Computed values

At the DFT (PBE) level, LaAlSi [I41md] (+2% biaxial strain in the (001) plane, other dimensions held) shows an E_strain of 9.104 meV atom⁻¹ and an average of the two in-plane principal stresses (tension taken as positive) of 3.100 GPa.